Computed values

formula  symmetry  case  theory  remark  result
Ca<sub>7</sub>Si<sub>16</sub>O<sub>39</sub>  R3, No. 146  -  DFT-PBEsol  -  calculated direct band gap 3.32 eV
SrMg<sub>2</sub>Sb<sub>2</sub>  P-3m1, No. 164  -  DFT-r2SCAN  -  G 29 GPa; Young's modulus 71 GPa
YNb<sub>3</sub>O<sub>6</sub>  P-62m, No. 189  -  DFT-HSE06  -  atomic volume 12.6 Å3/atom
LaO<sub>2</sub>  I4/mmm, No. 139  -  DFT-r2SCAN  -  net magnetization 0.33 Bohr magnetons per atom
Cu5Ga2Al3O10  R-3m  -  DFT-r2SCAN  without LO-TO splitting  ω<sub>max</sub>(Γ) 855 1/cm
AlC<sub>2</sub>P  P-4m2, No. 115  -  DFT-r2SCAN  -  ΔH<sub>f</sub> -0.03 eV per atom
LaIrSb<sub>3</sub>  Pbcm, No. 57  (011) face  DFT-r2SCAN  -  work function φ 3.81 eV
ordered Sn<sub>0.5</sub>Ge<sub>0.5</sub>O<sub>2</sub>  P2<sub>1</sub>/c, No. 14  -  DFT-r2SCAN  -  ε<sub>elec</sub> from r2SCAN 4.13
Y<sub>2</sub>RuB<sub>6</sub>  Pbam, No. 55  -  DFT-r2SCAN  -  net magnetization 0.00 Bohr magnetons per atom
HgNiO<sub>2</sub>  R-3m, No. 166  temperature: 300, grain: 50  Boltzmann equation in PET-OMat, on a structure that the potential relaxed and DFT didn't  -  κ<sub>C</sub>/(κ<sub>P</sub> + κ<sub>C</sub>) at 300 K (phonon BTE, ML potential) 0.65 %; relative contribution of four-phonon processes to the scattering of heat-carrying modes at 300 K, from the Boltzmann transport equation with a machine-learned potential 7.1 %; κ-weighted median phonon MFP (MLIP, BTE, 300 K) 68.5 nm; aa component of the lattice thermal conductivity tensor at 300 K (phonon Boltzmann equation, ML interatomic potential) 14.04 W/(m K); b-axis lattice thermal conductivity at 300 K (machine-learned interatomic potential, phonon BTE) 14.04 W/(m K); lattice contribution to the c-axis thermal conductivity at 300 K from Boltzmann transport theory with a machine learning potential (MLP) 28.51 W/(m K)
ReRuOs  P21/m  -  DFT-r2SCAN  -  ΔH<sub>f</sub> -0.09 eV per atom
VSbO<sub>5</sub>  P2<sub>1</sub>/c, No. 14  -  DFT-r2SCAN  -  mass density 5.51 g/cm3; energy relative to competing phases 61 meV/atom; cohesive energy E<sub>c</sub> 4.98 eV per atom